Calculated properties

RPBE run on Pd diffusion along the (11-22)[1-100] symmetric tilt grain boundary in hcp Ru (remark: the same calculation in r2SCAN missed its lab check) finished: ΔE_sub of Pd relative to the most stable Pd state there = 0.00 eV, energy of the Pd_Ru–V_Ru pair relative to the most stable Pd state there = 1.91 eV
PBEsol run on Pd diffusion along the Rh(111)/Ti-terminated TiN(111) coincidence interface, commensurate 16:13 interface supercell, rotated 13.9°, TiN strained -0.4%/-0.4% (remark: the same calculation in r2SCAN missed its lab check; an idealized interface) finished: ΔE_sub of Pd relative to the most stable Pd state there = 0.00 eV